Computed values

ordered InSb$_{0.5}$As$_{0.5}$ (space group P-4m2)
functional: AM05
remark: doubtful: it includes the strain energy of another functional's geometry
energy relative to the I-42d structure: 12.87 meV/atom

berndtite (tin disulfide) (space group P-3m1)
functional: r2SCAN+D3(BJ)
remark: doubtful: it includes the strain energy of another functional's geometry
energy relative to the I-42d structure: -101.0 meV/atom

chalcopyrite copper gallium sulfide, Cc input geometry
functional: HSEsol
remark: doubtful: it includes the strain energy of another functional's geometry
energy relative to the I-42d structure: -0.020 meV/atom

copper indium sulfide (space group P3m1)
functional: PET-MAD-S 1.6 (machine-learned potential)
energy relative to the I-42d structure: 78.85 meV/atom